DFT results

Task: estimate the r²SCAN+rVV10 result for Tl2MgTe2 in Ibam.
Answer: mean Bader charge on thallium atoms 0.43 e, mean Bader charge on magnesium atoms 1.59 e and mean Bader charge on tellurium atoms -1.23 e

Task: estimate the DFT (r2SCAN) result for LaScB12 in P4/mmm.
Answer: mean Bader charge on lanthanum atoms 1.78 e, mean Bader charge on scandium atoms 1.74 e and mean Bader charge on boron atoms -0.29 e

Q: What does DFT (r2SCAN) give for Cs2KAgF6 in Fm-3m?
A: The mean Bader charge on cesium atoms is 0.93 e, the mean Bader charge on potassium atoms is 0.89 e, the mean Bader charge on silver atoms is 1.56 e and the mean Bader charge on fluorine atoms is -0.72 e.

Q: What does r²SCAN+rVV10 give for CsK2Ag3P2 in R-3m?
A: The mean Bader charge on cesium atoms is 0.72 e, the mean Bader charge on potassium atoms is 0.77 e, the mean Bader charge on silver atoms is -0.10 e and the mean Bader charge on phosphorus atoms is -0.99 e.

Q: What does DFT (r2SCAN) give for Y4CoAl in C2/c?
A: The mean Bader charge on yttrium atoms is 1.14 e, the mean Bader charge on cobalt atoms is -2.29 e and the mean Bader charge on aluminum atoms is -2.28 e.

Task: estimate the DFT (r2SCAN) result for Na4TlY3O8 in R-3m.
Answer: mean Bader charge on sodium atoms 0.87 e, mean Bader charge on thallium atoms 1.45 e, mean Bader charge on yttrium atoms 2.16 e and mean Bader charge on oxygen atoms -1.43 e

Task: estimate the DFT (r2SCAN) result for Al2Ge2O7 in C2/c.
Answer: mean Bader charge on aluminum atoms 2.59 e, mean Bader charge on germanium atoms 2.55 e and mean Bader charge on oxygen atoms -1.47 e

Task: estimate the r²SCAN+rVV10 result for Bi3CmS6 in P21/m.
Answer: mean Bader charge on bismuth atoms 1.37 e, average Bader charge of Cm 1.87 e and mean Bader charge on sulfur atoms -1.00 e

Task: estimate the r²SCAN+U result for Fe2ScF9 in P-3m1.
Answer: mean Bader charge on iron atoms 2.20 e, mean Bader charge on scandium atoms 2.29 e and mean Bader charge on fluorine atoms -0.74 e

Q: What does DFT (r2SCAN) give for BaIn2Sn4 in Cmmm?
A: The mean Bader charge on barium atoms is 1.32 e, the mean Bader charge on indium atoms is -0.08 e and the mean Bader charge on tin atoms is -0.29 e.

Q: What does r²SCAN+rVV10 give for Sr2ZnAsP in P21/m?
A: The mean Bader charge on strontium atoms is 1.43 e, the mean Bader charge on zinc atoms is 0.28 e, the mean Bader charge on arsenic atoms is -1.47 e and the mean Bader charge on phosphorus atoms is -1.67 e.

Q: What does DFT (r2SCAN) give for La5Au2Ga in I4/mcm?
A: The mean Bader charge on lanthanum atoms is 1.09 e, the mean Bader charge on gold atoms is -1.80 e and the mean Bader charge on gallium atoms is -1.83 e.

Task: estimate the DFT (r2SCAN) result for NiPtSi2 in P21/m.
Answer: mean Bader charge on nickel atoms -0.31 e, mean Bader charge on platinum atoms -1.35 e and mean Bader charge on silicon atoms 0.83 e

Task: estimate the r²SCAN+rVV10 result for Tl2MgBr8 in C2/c.
Answer: mean Bader charge on thallium atoms 1.08 e, mean Bader charge on magnesium atoms 1.71 e and mean Bader charge on bromine atoms -0.48 e

Task: estimate the r²SCAN+rVV10 result for Al2SeSBr2 in Cm.
Answer: mean Bader charge on aluminum atoms 2.31 e, mean Bader charge on selenium atoms -1.48 e, mean Bader charge on sulfur atoms -1.57 e and mean Bader charge on bromine atoms -0.79 e

Task: estimate the r²SCAN+rVV10 result for CsYMgI6 in P312.
Answer: mean Bader charge on cesium atoms 0.85 e, mean Bader charge on yttrium atoms 1.99 e, mean Bader charge on magnesium atoms 1.68 e and mean Bader charge on iodine atoms -0.75 e